formula & symmetry & case & theory & remark & result \\
\hline
monoclinic Au-Zn-Cd compound Au8Zn2Cd & C2/m & - & WC & - & D(E) averaged from about 0.4 eV below to about 0.4 eV above EF 0.253 states/eV per atom \\
orthorhombic Mg3P2O8 & Cmce & - & mBJ & - & electron effective mass 0.50 m₀ \\
rhombohedral PbBi2S4 (lead bismuth sulfide) & R-3m & - & DFT-HSE06 & - & calculated minimum direct band gap 1.360 eV; hole eff. mass (directional harmonic avg.) 0.619 m₀ \\
rhombohedral Ba2CuO2F & R-3m & - & DD-r2SCANH & - & calculated electronic band gap 5.22 eV \\
tetragonal Sr-Pt-Tl compound SrPtTl6 & P4/mmm & - & DFT-r2SCAN & - & density 10.63 g cm⁻³; ⟨dNN⟩ 2.999 angstrom; lattice parameter a 4.850 angstrom; cell parameter along the c axis 10.02 angstrom; average Tl-site bond length (first coordination sphere) 3.188 angstrom \\
monoclinic Ga4As3F3 & Cm & - & HSE06@PBE & - & calculated electronic band gap 1.64 eV \\
Zr2WGe6 & C222 & - & PET-OMat-S (machine-learned potential) & without LO-TO splitting & highest Γ-point phonon frequency 255 cm^-1 \\
tetragonal CsBe4As3 (cesium beryllium arsenide) & P4/mmm & +3% uniaxial strain along [001] & DFT-PBEsol & - & average volume per atom 18.7 Å³ per atom \\